DFT results

MACE-MPA-0 (machine-learned potential) gives a neutral Rh-site vacancy (VRh) (site 1 of 2) in Rh3Ta2 in Fdd2 (30-atom cell, Rh-rich) an E_form of 2.12 eV.

PBEsol predicts that a neutral Pt vacancy (site 3 of 4) in Pt9Cu2In in P4/mmm (24-atom cell, from the pure elements) has an E_form of 1.73 eV.

PBEsol+D3(BJ) predicts that a neutral Cd-site vacancy (VCd) (site 1 of 2) in Zn2Cd2MgSe5 in R3m (40-atom cell, from the pure elements) (remark: doubtful: it includes the strain energy of another functional's geometry) has an E_form of 3.35 eV.

MACE-MPA-0 (machine-learned potential) predicts that a neutral Sb-site vacancy (VSb) (4-fold site) in Cu2BaSb2 in P4/nmm (30-atom cell, from the pure elements) has an E_form of 0.80 eV.

r2SCAN predicts that a neutral N-site vacancy (VN) (next to 1 Hf and 5 Ti) in NbTi4HfN6 in Pm (24-atom cell, from the pure elements) has an E_form of 3.02 eV.

LDA predicts that a neutral Sc-on-In antisite defect (ScIn) in InSc2N3 in Pmmm (48-atom cell, from the pure elements) (remark: doubtful: it includes the strain energy of another functional's geometry) has an E_form of -4.92 eV.

HSE06 gives the neutral H interstitial (H(i)) in In2Ag3Au8 in Cmmm (26-atom cell, from the pure elements) (remark: doubtful: it includes the strain energy of another functional's geometry) an E_form of 0.67 eV.

HSE06 gives a neutral Y-on-La antisite defect (YLa) (site 2 of 3) in YLa3O6 in P-6m2 (30-atom cell, from the pure elements) (remark: doubtful: it includes the strain energy of another functional's geometry) an E_form of -0.09 eV.

MACE-MPA-0 (machine-learned potential) gives a neutral U interstitial (U(i)) in Cd2UO5 in C2/c (32-atom cell, from the pure elements) an E_form of -3.61 eV.

BEEF-vdW predicts that a neutral Ti interstitial (Ti(i)) in WNb2TiC2 in Pm (24-atom cell, from the pure elements) (remark: doubtful: it includes the strain energy of another functional's geometry) has an E_form of 5.14 eV.

optB88-vdW gives a neutral S-site vacancy (VS) (site 4 of 4) in MoNb2ZrS8 in Imm2 (24-atom cell, from the pure elements) (remark: doubtful: it includes the strain energy of another functional's geometry) an E_form of 2.56 eV.

r2SCAN+rVV10 gives a neutral Tl vacancy (site 1 of 2) in Tl2O in R-3m (24-atom cell, O-rich) an E_form of 0.72 eV.

r2SCAN gives a neutral C interstitial in SrIn6Ga2 in P4/mmm (36-atom cell, from the pure elements) (remark: doubtful) an E_form of 2.53 eV.

HSE06 gives a neutral C interstitial in La2CN3Cl in Cmmm (28-atom cell, from the pure elements) an E_form of 2.29 eV.

r2SCAN predicts that a neutral Cu-site vacancy (VCu) in InCu2Ba in R-3m (32-atom cell, from the pure elements) has an E_form of 0.34 eV.

r2SCAN gives a neutral vanadium-on-Mn antisite defect in MnV2Ti in Immm (36-atom cell, from the pure elements) an E_form of 0.65 eV.

LDA gives a neutral Ge interstitial (Ge(i)) in GeAl2O4 in Ama2 (42-atom cell, from the pure elements) (remark: doubtful: it includes the strain energy of another functional's geometry) an E_form of 3.47 eV.

SevenNet-0+D3(BJ) (machine-learned potential) gives a neutral S-site vacancy (VS) (site 2 of 3) in Ga2In2S3Se in R3m (32-atom cell, from the pure elements) an E_form of 1.98 eV.

PET-OMat-S (machine-learned potential) gives a neutral N-on-C antisite (next to 4 Hf and 2 Zr) in HfZrCN in P4mm (48-atom cell, from the pure elements) an E_form of -1.74 eV.

MACE-MPA-0 (machine-learned potential) predicts that a neutral C interstitial in MgPt2Si2 in C2/m (30-atom cell, from the pure elements) has an E_form of 2.47 eV.

r2SCAN+SOC gives a neutral Al-site vacancy (VAl) (site 2 of 3) in Al4Ga3MgBa2 in P-4m2 (30-atom cell, from the pure elements) (remark: doubtful: it includes the strain energy of another functional's geometry) an E_form of 0.90 eV.

r2SCAN predicts that a neutral Sb-site vacancy (VSb) (site 2 of 2) in a sheet of Sb2S3 (30-atom cell, S-rich) has an E_form of 1.36 eV.

AM05 predicts that a neutral Se-on-S antisite defect (SeS) in Al2S2Se in I41md (40-atom cell, from the pure elements) (remark: doubtful: it includes the strain energy of another functional's geometry) has an E_form of 0.33 eV.

MACE-MPA-0+D3(BJ) (machine-learned potential) predicts that a neutral Ca vacancy in Ca2CdI6 in P-31m (27-atom cell, from the pure elements) has an E_form of 6.26 eV.